Simulation summary

| crystal | symmetry | case | method | remark | result |
|---|---|---|---|---|---|
| RbGeSbBr6 | P312 | neutral Rb self-interstitial, 27-atom supercell | WC | - | cell spin magnetic moment 1 Bohr magnetons |
| Lu4PtCd | F-43m | neutral Cd self-interstitial, 24-atom supercell | r²SCAN | doubtful | cell spin magnetic moment 0.144 Bohr magnetons; maximum local spin moment 0.010 Bohr magnetons |
| La2FeAlO6 | C2/m | Zn on the Al site, sublattice concentration 1/4 | GGA-PBEsol | not the ground state | cell spin magnetic moment 19 Bohr magnetons; maximum local spin moment 3.790 Bohr magnetons |
| BeCdSe2 | Pna2_1 | Sb on the Se site (site 1 of 2), sublattice concentration 1/16 | r2SCAN+D3(BJ)-ATM | - | cell spin magnetic moment 1 Bohr magnetons; maximum local spin moment 0.218 Bohr magnetons |
| orthorhombic magnesium silicon nitride | - | Ir on the Si site, sublattice concentration 1/8 | TM | - | cell spin magnetic moment 1 Bohr magnetons; maximum local spin moment 0.511 Bohr magnetons |
| ScAg2CoF7 | Imma | Cl on the F site (next to 1 Sc), sublattice concentration 1/28 | GGA-PBEsol | not the ground state | cell spin magnetic moment 12 Bohr magnetons; maximum local spin moment 2.614 Bohr magnetons |
| AuCr4GaS8 | F-43m | Cd on the Au site, sublattice concentration 1/4 | HSEsol | not the ground state | cell spin magnetic moment 47.22 Bohr magnetons; maximum local spin moment 2.901 Bohr magnetons |
| lithium sulfate (Li2SO4) | Cmcm | neutral Li-on-S antisite defect, 42-atom supercell | r2SCAN+rVV10 | - | cell spin magnetic moment 5 Bohr magnetons; maximum local spin moment 1.249 Bohr magnetons |